Simulation summary

We ran r2SCAN meta-GGA on Hf2Zn3In3 [Pmmm] and found that its G is 61.6 GPa, its modulus of elasticity is 154 GPa, its Poisson's ratio is 0.25, its D_calc is 9.96 g/cm^3, its bulk modulus B is 102 GPa and its universal anisotropy index A^U is 0.02. When Rh12Y2P7 [No. 147] is calculated with r2SCAN meta-GGA, the G is 81.2 GPa, the modulus of elasticity is 216 GPa, the Poisson's ratio is 0.33, the D_calc is 8.94 g/cm^3, the bulk modulus B is 210 GPa and the universal anisotropy index A^U is 0.15. We ran r2SCAN meta-GGA on Sc2Ba3Ge4O14 [No. 5] and found that its G is 44.7 GPa, its modulus of elasticity is 116 GPa, its Poisson's ratio is 0.30, its D_calc is 4.94 g/cm^3, its bulk modulus B is 94.7 GPa and its universal anisotropy index A^U is 0.10. When LaPt3Cu2 [P6/mmm] is calculated with r2SCAN meta-GGA, the G is 71.0 GPa, the modulus of elasticity is 186 GPa, the Poisson's ratio is 0.31, the D_calc is 13.6 g/cm^3, the bulk modulus B is 167 GPa and the universal anisotropy index A^U is 0.11. We ran r2SCAN+rVV10 on PdSe6Br2 [No. 2] and found that its G is 10.3 GPa, its modulus of elasticity is 26.5 GPa, its Poisson's ratio is 0.29, its D_calc is 5.11 g/cm^3, its bulk modulus B is 17.8 GPa and its universal anisotropy index A^U is 5.9. We ran r2SCAN meta-GGA on GaPt3Si2 [No. 11] and found that its G is 47.5 GPa, its modulus of elasticity is 131 GPa, its Poisson's ratio is 0.38, its D_calc is 12.8 g/cm^3, its bulk modulus B is 174 GPa and its universal anisotropy index A^U is 1.9. We ran r2SCAN meta-GGA on AlRhO3 [P63/mmc] and found that its G is 116 GPa, its modulus of elasticity is 301 GPa, its Poisson's ratio is 0.29, its D_calc is 5.98 g/cm^3, its bulk modulus B is 242 GPa and its universal anisotropy index A^U is 0.22. When In2Ba3O6 [No. 139] is calculated with r2SCAN meta-GGA, the G is 41.8 GPa, the modulus of elasticity is 110 GPa, the Poisson's ratio is 0.32, the D_calc is 6.41 g/cm^3, the bulk modulus B is 99.9 GPa and the universal anisotropy index A^U is 0.93. When Pd6HfMg [No. 123] is calculated with r2SCAN meta-GGA, the G is 59.8 GPa, the modulus of elasticity is 160 GPa, the Poisson's ratio is 0.34, the D_calc is 11.2 g/cm^3, the bulk modulus B is 162 GPa and the universal anisotropy index A^U is 1.5. We ran r2SCAN meta-GGA on AlTa3 [No. 63] and found that its G is 82.0 GPa, its modulus of elasticity is 215 GPa, its Poisson's ratio is 0.31, its D_calc is 13.6 g/cm^3, its bulk modulus B is 189 GPa and its universal anisotropy index A^U is 0.48. When Sc3S [Cmcm] is calculated with r2SCAN meta-GGA, the G is 49.9 GPa, the modulus of elasticity is 122 GPa, the Poisson's ratio is 0.23, the D_calc is 3.47 g/cm^3, the bulk modulus B is 73.5 GPa and the universal anisotropy index A^U is 0.55. When Bi2Pt2TiMg [No. 122] is calculated with r2SCAN meta-GGA, the G is 41.6 GPa, the modulus of elasticity is 111 GPa, the Poisson's ratio is 0.33, the D_calc is 11.2 g/cm^3, the bulk modulus B is 109 GPa and the universal anisotropy index A^U is 0.05. Experimentally, Ga5Er3O12 (Ia-3d) has a density of 7.49 g/cm³ (garnet). We ran r2SCAN meta-GGA on erbium gallium garnet (Ga5Er3O12) and found that its G is 92.9 GPa, its modulus of elasticity is 238 GPa, its Poisson's ratio is 0.28, its D_calc is 7.62 g/cm^3, its bulk modulus B is 183 GPa and its universal anisotropy index A^U is 0.02. When Al2Ga2Mg3 [No. 71] is calculated with r2SCAN meta-GGA, the G is 23.1 GPa, the modulus of elasticity is 61.4 GPa, the Poisson's ratio is 0.33, the D_calc is 3.40 g/cm^3, the bulk modulus B is 58.7 GPa and the universal anisotropy index A^U is 0.19. When Au8Cu2Mg [No. 12] is calculated with r2SCAN meta-GGA, the G is 28.2 GPa, the modulus of elasticity is 79.5 GPa, the Poisson's ratio is 0.41, the D_calc is 15.9 g/cm^3, the bulk modulus B is 143 GPa and the universal anisotropy index A^U is 1.4. When Cu6MgO8 [Fm-3m] is calculated with r2SCAN meta-GGA, the G is 39.5 GPa, the modulus of elasticity is 109 GPa, the Poisson's ratio is 0.38, the D_calc is 4.86 g/cm^3, the bulk modulus B is 149 GPa and the universal anisotropy index A^U is 0.02. When NiFe2Mo [No. 119] is calculated with r2SCAN meta-GGA, the G is 75.9 GPa, the modulus of elasticity is 202 GPa, the Poisson's ratio is 0.33, the D_calc is 9.08 g/cm^3, the bulk modulus B is 200 GPa and the universal anisotropy index A^U is 1.9. When GaV4GeC2 [No. 187] is calculated with r2SCAN meta-GGA, the G is 123 GPa, the modulus of elasticity is 305 GPa, the Poisson's ratio is 0.24, the D_calc is 6.54 g/cm^3, the bulk modulus B is 195 GPa and the universal anisotropy index A^U is 0.33. When Al5Mg12Ba2 [No. 166] is calculated with r2SCAN meta-GGA, the G is 30.8 GPa, the modulus of elasticity is 73.4 GPa, the Poisson's ratio is 0.19, the D_calc is 2.56 g/cm^3, the bulk modulus B is 39.6 GPa and the universal anisotropy index A^U is 0.03. When ZrPdSrS3 [No. 11] is calculated with r2SCAN meta-GGA, the G is 21.0 GPa, the modulus of elasticity is 57.3 GPa, the Poisson's ratio is 0.36, the D_calc is 5.01 g/cm^3, the bulk modulus B is 67.8 GPa and the universal anisotropy index A^U is 12. When SnGa2Mn2 [No. 12] is calculated with r2SCAN meta-GGA, the G is 31.5 GPa, the modulus of elasticity is 81.1 GPa, the Poisson's ratio is 0.29, the D_calc is 6.84 g/cm^3, the bulk modulus B is 62.7 GPa and the universal anisotropy index A^U is 3.8. When Sn2Zn2ScY [No. 194] is calculated with r2SCAN meta-GGA, the G is 46.3 GPa, the modulus of elasticity is 114 GPa, the Poisson's ratio is 0.23, the D_calc is 6.38 g/cm^3, the bulk modulus B is 66.8 GPa and the universal anisotropy index A^U is 0.67. When ZnCoCa2N [No. 123] is calculated with r2SCAN meta-GGA, the G is 42.7 GPa, the modulus of elasticity is 106 GPa, the Poisson's ratio is 0.25, the D_calc is 4.05 g/cm^3, the bulk modulus B is 65.7 GPa and the universal anisotropy index A^U is 2.1. We ran r2SCAN meta-GGA on SnAlHf4N2 [No. 187] and found that its G is 104 GPa, its modulus of elasticity is 257 GPa, its Poisson's ratio is 0.24, its D_calc is 11.5 g/cm^3, its bulk modulus B is 165 GPa and its universal anisotropy index A^U is 0.09. When SrCoP2O8 [No. 12] is calculated with r2SCAN+U, the G is 58.2 GPa, the modulus of elasticity is 142 GPa, the Poisson's ratio is 0.22, the D_calc is 3.91 g/cm^3, the bulk modulus B is 76.4 GPa and the universal anisotropy index A^U is 0.62. We ran r2SCAN meta-GGA on InMg3Ca4 [No. 166] and found that its G is 16.7 GPa, its modulus of elasticity is 42.0 GPa, its Poisson's ratio is 0.26, its D_calc is 2.39 g/cm^3, its bulk modulus B is 29.2 GPa and its universal anisotropy index A^U is 3.9. When Pt2CsSe3 [No. 166] is calculated with r2SCAN+rVV10, the G is 16.3 GPa, the modulus of elasticity is 41.9 GPa, the Poisson's ratio is 0.29, the D_calc is 7.55 g/cm^3, the bulk modulus B is 28.9 GPa and the universal anisotropy index A^U is 1.6. We ran r2SCAN meta-GGA on Fe2LaB2 [No. 139] and found that its G is 65.7 GPa, its modulus of elasticity is 169 GPa, its Poisson's ratio is 0.28, its D_calc is 6.61 g/cm^3, its bulk modulus B is 129 GPa and its universal anisotropy index A^U is 0.50. When PtNiMg4La2 [No. 38] is calculated with r2SCAN meta-GGA, the G is 24.4 GPa, the modulus of elasticity is 64.3 GPa, the Poisson's ratio is 0.32, the D_calc is 5.69 g/cm^3, the bulk modulus B is 58.5 GPa and the universal anisotropy index A^U is 2.1. When Al3La2Si [No. 25] is calculated with r2SCAN meta-GGA, the G is 55.6 GPa, the modulus of elasticity is 133 GPa, the Poisson's ratio is 0.19, the D_calc is 4.39 g/cm^3, the bulk modulus B is 69.8 GPa and the universal anisotropy index A^U is 0.30. We ran r2SCAN+U on MoCr2MnO8 [No. 65] and found that its G is 111 GPa, its modulus of elasticity is 286 GPa, its Poisson's ratio is 0.29, its D_calc is 5.29 g/cm^3, its bulk modulus B is 228 GPa and its universal anisotropy index A^U is 2.1. When Al2ZnCu4Sc [No. 123] is calculated with r2SCAN meta-GGA, the G is 43.7 GPa, the modulus of elasticity is 117 GPa, the Poisson's ratio is 0.34, the D_calc is 6.28 g/cm^3, the bulk modulus B is 120 GPa and the universal anisotropy index A^U is 4.6.